First-principles data

compound & case & method & remark & Fermi level, counted upwards from the conduction band minimum, at which the ion takes two electrons and parts into a neutral O vacancy and a distant ion (charge +1) [eV] \\
\hline
F on O's site in amorphous InGaZnO4 of low density (5.53 g/cm³) & at an O site originally bonded to Zn at 1.96 Å, In at 2.05 Å, In at 2.07 Å & DFT-r2SCAN & a learned potential made the glass; not checked against measurements; one site in one model & 0.57 \\